Simulation summary

Ti2NiP5 in Pnma; r2SCAN meta-GGA; DOS at the Fermi level: 0.24 per eV per atom
Rb4TlLa3O8 in R-3m; r2SCAN shifted to the HSE06 gap; calculated onset energy in excess of the band gap E_g: 0.38 eV; optical absorption edge at 10 μm⁻¹ (direct transitions only): 3.74 eV; α_dir(589 nm): 0.00 per μm; ideal solar cell efficiency for a 0.5 μm thick absorber with direct absorption only: 6.6 %
Sc12Fe6Sn in Im-3; r2SCAN+SOC; m_orb(Fe) for M ∥ a: 0.037 Bohr magnetons
Ba5Bi2O2 in P4/mmm; r2SCAN+rVV10; band-gap shift per unit pressure: -22.3 meV/GPa; calculated hydrostatic deformation potential of the gap (dE_g/dlnV): 0.90 eV; calculated slope of the minimum direct gap vs. ln(V/V_0): 0.90 eV; B: 40.3 GPa
HfTa6Sn6 in P6/mmm; r2SCAN meta-GGA; absorption cross section per unit volume of a small sphere in water from 400 to 700 nm: 13 μm²/μm³; absorption cross section per unit volume of a small sphere in water from 700 to 1350 nm: 4.5 μm²/μm³
CaMgIn2 in Pnma; r2SCAN meta-GGA; color coordinate L*: 87; a* (CIELAB colour): -1; b*: 1; C* value in CIELAB color space: 1
KPuO(AsO4) in C2/c; r2SCAN+U; volume per atom: 16.3 Å3/atom
LiAg2PO4 in I-4; r2SCAN shifted to the HSE06 gap; optical absorption edge at 1 μm⁻¹ (direct transitions only): 3.52 eV; calculated onset energy in excess of the band gap E_g: 0.73 eV; optical absorption edge at 10 μm⁻¹ (direct transitions only): 5.80 eV; α_dir(589 nm): 0.00 per μm; ideal solar cell efficiency for a 0.5 μm thick absorber with direct absorption only: 0.9 %
C12H24Cl2CuN4O18Sr2 in P-1; r2SCAN+rVV10; volume per atom: 10.1 Å3/atom
Sc4GaSiN2 in P-6m2; r2SCAN meta-GGA; worst-axis ρ_0λ: 96.3 ×10⁻¹⁶ Ω m²
Pd8SbP2 in C2/m, 121Sb Mössbauer spectrum; r2SCAN meta-GGA; Sb Mössbauer isomer shift with respect to InSb: 1.37 mm/s; Sb Mössbauer quadrupole coupling constant e²qQ: 4.42 mm/s; EFG tensor eigenvalue V_zz for Sb: 10.1 ×10²¹ V/m²; Sb quadrupolar asymmetry parameter η_Q: 0.97
Hf2RuAu3 in P4mm; r2SCAN meta-GGA; average volume of hafnium atoms by Bader partitioning: 12.8 Å^3; average volume of ruthenium atoms by Bader partitioning: 19.0 Å^3; average volume of gold atoms by Bader partitioning: 20.7 Å^3
MgIrGa4 in Pmma; r2SCAN meta-GGA; formation energy from the elements: -0.33 eV/atom
GaAsO4 in Cmcm; r2SCAN shifted to the HSE06 gap; n_a(589 nm): 1.84; index of refraction for b-polarized light (589 nm): 1.85; refractive index n_c at 589 nm: 1.87
SrLu2O4 in Pnma; r2SCAN meta-GGA; EFG tensor eigenvalue V_zz for Sr: -2.99 ×10²¹ V/m²; Sr quadrupolar asymmetry parameter η_Q: 0.18; abs(C_Q) for Sr: 22.1 MHz; highest-frequency Sr NQR line: 3.67 MHz
Ca4NiZn3 in Pmm2; r2SCAN meta-GGA; modulus of rigidity: 16.9 GPa; E: 43.9 GPa; Poisson's ratio ν: 0.30; density ρ: 3.45 g/cm3; B: 36.3 GPa; A^U: 0.80
AuRuF6 in R-3; r2SCAN meta-GGA; size of the spin moment per gold atom with spin-orbit interaction included: 0.24 Bohr magnetons; size of the spin moment per ruthenium atom with spin-orbit interaction included: 1.47 Bohr magnetons; total spin moment M_spin with spin–orbit coupling (SOC): 2.95 μB per formula unit
HfPd4Au5 in P-1; r2SCAN meta-GGA; average volume of hafnium atoms by Bader partitioning: 12.3 Å^3; average volume of palladium atoms by Bader partitioning: 16.0 Å^3; average volume of gold atoms by Bader partitioning: 18.0 Å^3
HfZr5Rh6 in C2/m; r2SCAN meta-GGA; EFG tensor eigenvalue V_zz for Hf: -6.66 ×10²¹ V/m²; Hf quadrupolar asymmetry parameter η_Q: 0.41; abs(C_Q) for Hf: 543 MHz; highest-frequency Hf NQR line: 114 MHz
Ca2ScSbO6 in C2/m; r2SCAN meta-GGA; closest Sb–O contact distance: 1.98 Å; closest Sc–O contact distance: 2.08 Å; closest Ca–O contact distance: 2.33 Å
Ca19In8N7 in Fm-3m; r2SCAN meta-GGA; partial DOS of Ca 3d states at E_F per eV and Ca atom: 0.14; partial DOS of In 5s states at E_F per eV and In atom: 0.00; partial DOS of In 5p states at E_F per eV and In atom: 0.26; partial DOS of N 2p states at E_F per eV and N atom: 0.025
K2SeI2Br4 in I4/m; HSE06 hybrid DFT; calculated direct gap E_g^dir: 2.44 eV; calculated band gap with SOC: 2.07 eV; calculated E_g^dir (with SOC): 2.25 eV
Ti3Rh5 in Pbam; r2SCAN meta-GGA; ε_2^inter(3 eV): 30; ε_2^inter(5 eV): 11
Ag2MnBr6 in Pnnm; r2SCAN+U+rVV10; total magnetic moment per atom: 0.34 μ_B/atom
C6H6LiNO4 in P21/c; r2SCAN+rVV10 shifted to the HSE06 gap; long-wavelength refractive index: 1.77; high-frequency dielectric constant: 3.13; 589 nm refractive index: 1.83; long-wavelength refractive-index anisotropy: 0.499; birefringence (λ = 589 nm): 0.596; ν_d: 15
SrNpVO6 in P312; r2SCAN+U; total magnetic moment per atom: 0.22 μ_B/atom
Cs3Pb4Cl12 in Im-3; r2SCAN+rVV10; formation energy from the elements: -1.66 eV/atom
CaAu2ZnAl2 in P-3m1; r2SCAN meta-GGA; volume per atom: 19.4 Å3/atom
FePt4Ag in P4/mmm; r2SCAN meta-GGA; DOS at the Fermi level: 0.59 per eV per atom
Rb5PtO2Se in P4/mmm; r2SCAN+rVV10; m_n* parallel to the (001) plane: 27 m₀
Ba4Pd2Si21 in Ama2; r2SCAN meta-GGA; formation energy from the elements: -0.30 eV/atom
V2AtBr5 in C2; r2SCAN+U+rVV10 shifted to the HSE06 gap; n(589 nm) at 10° from the b axis: 2.02; index of refraction at 589 nm along a principal axis tilted 24° from a: 2.28; n(589 nm) at 24° from c: 2.77